We ran r²SCAN+rVV10 on TlCuF5 (C2/c) and found that its calculated direct band gap is 1.11 eV.
We ran r²SCAN+rVV10 on MoMn₂Cl₇ (No. 5) and found that its calculated direct band gap is 2.09 eV.
We ran HSEsol on Cu₂CaS₂ (No. 164) and found that its calculated direct band gap is 2.43 eV, its ρ is 4.57 g/cm3 and its energy relative to the most stable decomposition products is -30 meV per atom.
When Pt2ThSe4 (I41/a) is calculated with hybrid DFT (HSE06), the calculated direct band gap is 1.76 eV.